Computed values

Compound; Space group; Case; Functional; Remark; Result
TiW2TaSi4; Pmm2; -; BEEF-vdW; doubtful; electronic density of states near the Fermi level (within about 0.2 eV) 0.424 states/eV per atom
Ni₃Au₂Zn₃; P-4m2, No. 115; uniaxial strain ∥ [001]: +1.5%; revTPSS; -; "electronic density of states near the Fermi level (within about 0.2 eV) 0.392 states/eV per atom; elastic strain energy 0.364 meV/atom; longitudinal stress in uniaxial tension (+) or compression (−) 1.699 GPa"
VO2; Pnnm; on the lattice of MnO2; LDA+U; -; "electronic density of states near the Fermi level (within about 0.2 eV) 0.102 states/eV per atom; spin polarization around the Fermi energy 100 %; largest local spin magnetic moment μ_spin 1.043 μ_B"
Pt6InAl; P4/mmm; -; HSE06; -; electronic density of states near the Fermi level (within about 0.2 eV) 0.529 states/eV per atom
ZrTi3Bi2P2; P3m1; -; WC; -; electronic density of states near the Fermi level (within about 0.2 eV) 0.403 states/eV per atom
rock-salt HfN; Fm-3m; -; LDA; -; "electronic density of states near the Fermi level (within about 0.2 eV) 0.292 states/eV per atom; mean Fermi velocity ⟨vF⟩ 11.26 10⁵ m/s"
Ba₂IrO₄; I4/mmm, No. 139; -; r2SCAN+SOC; -; electronic density of states near the Fermi level (within about 0.2 eV) 0.441 states/eV per atom
Ti₄CuNi; P4/mmm, No. 123; under 8 GPa; HSE06; -; electronic density of states near the Fermi level (within about 0.2 eV) 0.448 states/eV per atom
Sn₂TiTe₂Se₄; C2/m, No. 12; -1% biaxial strain parallel to (001); r2SCAN+rVV10; -; "electronic density of states near the Fermi level (within about 0.2 eV) 0.377 states/eV per atom; elastic strain energy 1.533 meV/atom; average in-plane stress (σxx + σyy)/2 (tensile > 0) -0.909 GPa"
Pd₂Pt₂Al; I4/mmm, No. 139; uniaxial strain ∥ [100]: +2%; r2SCAN; -; "electronic density of states near the Fermi level (within about 0.2 eV) 0.935 states/eV per atom; elastic strain energy 2.225 meV/atom; longitudinal stress in uniaxial tension (+) or compression (−) 2.190 GPa"
Fe2Si; P-3m1; -; PBEsol; -; "electronic density of states near the Fermi level (within about 0.2 eV) 0.584 states/eV per atom; spin polarization around the Fermi energy 52.54 %; largest local spin magnetic moment μ_spin 2.520 μ_B; E_MAE (easy axis > 0) -0.040 meV/atom; MAE density (easy axis if positive) -0.623 MJ/m³; orbital magnetic moment μL of the most magnetic species 0.015 μ_B"
PdO₂F₅; P1, No. 1; under 1.5 GPa; rev-vdW-DF2; -; electronic density of states near the Fermi level (within about 0.2 eV) 0.722 states/eV per atom
Ir₄NiCu; P3m1, No. 156; using the Co₄NiCu cell parameters; r2SCAN; -; electronic density of states near the Fermi level (within about 0.2 eV) 0.921 states/eV per atom
Cd₄SnSe₂Te₃; R-3m, No. 166; using the Pb₄SnSe₂Te₃ cell parameters; PBEsol; doubtful; electronic density of states near the Fermi level (within about 0.2 eV) 0.320 states/eV per atom
TaNbSi₃C₅; P3m1, No. 156; uniaxial strain ∥ [1-100]: -2%; BEEF-vdW; -; "electronic density of states near the Fermi level (within about 0.2 eV) 0.378 states/eV per atom; elastic strain energy 5.358 meV/atom; longitudinal stress in uniaxial tension (+) or compression (−) -6.969 GPa"
Ta₅C₃As₂; R-3m, No. 166; using the Ta₅C₃P₂ cell parameters; PBEsol; -; electronic density of states near the Fermi level (within about 0.2 eV) 0.367 states/eV per atom
CoSn2; I4/mcm; +1.6% biaxial strain in the (100) plane; WC; -; electronic density of states near the Fermi level (within about 0.2 eV) 0.543 states/eV per atom
cubic perovskite SrVO₃; -; shear strain of +4.5% between the [110] and [001] directions; vdW-DF2; -; "electronic density of states near the Fermi level (within about 0.2 eV) 0.403 states/eV per atom; spin polarization around the Fermi energy 46.93 %; largest local spin magnetic moment μ_spin 0.772 μ_B; elastic strain energy 8.607 meV/atom; shearing stress (τ) 4.987 GPa"
TaPd₆Zn; P4/mmm, No. 123; under 3 GPa; HSE06; -; electronic density of states near the Fermi level (within about 0.2 eV) 0.213 states/eV per atom
ZrAu₂Al; P6₃/mmc, No. 194; (0001) plane strained biaxially by -2.4%, remaining dimensions unchanged; LAK; -; electronic density of states near the Fermi level (within about 0.2 eV) 0.503 states/eV per atom
Co₃BSn; Pm-3m, No. 221; -; PBEsol; -; "electronic density of states near the Fermi level (within about 0.2 eV) 0.670 states/eV per atom; Hill shear modulus 98.58 GPa; VRH-averaged elastic modulus E 257.2 GPa; stiffness matrix element C11 432.0 GPa; stiffness matrix element C12 112.5 GPa; stiffness matrix element C44 70.61 GPa"
Hf₂Ru₂SiGe₃; Amm2, No. 38; using the Hf₂Ni₂SiGe₃ cell parameters; LDA; -; electronic density of states near the Fermi level (within about 0.2 eV) 0.512 states/eV per atom
Mn2FePtPd2; P4mm; on the lattice of Mn2FePtNi2; WC; -; "electronic density of states near the Fermi level (within about 0.2 eV) 0.901 states/eV per atom; spin polarization around the Fermi energy -14.15 %; largest local spin magnetic moment μ_spin 3.356 μ_B"
Cu2MnGaSe4; I-42m; -; r2SCAN; -; "electronic density of states near the Fermi level (within about 0.2 eV) 0.331 states/eV per atom; spin polarization around the Fermi energy 96.97 %; largest local spin magnetic moment μ_spin 4.027 μ_B"
TiZnAl; P63/mmc; -1% uniaxial strain along [1-100]; r2SCAN; doubtful; electronic density of states near the Fermi level (within about 0.2 eV) 0.478 states/eV per atom
Ta2MoS5Se; Cm; +1.5% shear strain between [100] and [010]; r2SCAN+D3(BJ); -; "electronic density of states near the Fermi level (within about 0.2 eV) 0.582 states/eV per atom; elastic strain energy 0.962 meV/atom; shearing stress (τ) 1.089 GPa"
A15 V₃Pd; -; shear strain of +1.2% between the [110] and [001] directions; PBEsol; -; "electronic density of states near the Fermi level (within about 0.2 eV) 1.606 states/eV per atom; elastic strain energy 0.382 meV/atom; shearing stress (τ) 0.795 GPa"
Ti₆IrCu; I4/mmm, No. 139; -; SCAN+rVV10; -; electronic density of states near the Fermi level (within about 0.2 eV) 0.944 states/eV per atom
Ba₂SrScO₆; Fm-3m, No. 225; under 6 GPa; PBEsol; -; electronic density of states near the Fermi level (within about 0.2 eV) 1.353 states/eV per atom
Zr₂Hf₂Ge₃; C2/m, No. 12; using the Zr₂Ti₂Ge₃ cell parameters; PBEsol; -; electronic density of states near the Fermi level (within about 0.2 eV) 0.484 states/eV per atom
BaLi₂Ga; R-3m, No. 166; -; PBEsol; -; "electronic density of states near the Fermi level (within about 0.2 eV) 0.756 states/eV per atom; mean Fermi velocity ⟨vF⟩ 3.790 10⁵ m/s"
AlB₂ (aluminum diboride); P6/mmm, No. 191; uniaxial strain ∥ [1-100]: -1%; HSE12; -; "electronic density of states near the Fermi level (within about 0.2 eV) 0.102 states/eV per atom; elastic strain energy 1.638 meV/atom; longitudinal stress in uniaxial tension (+) or compression (−) -5.913 GPa"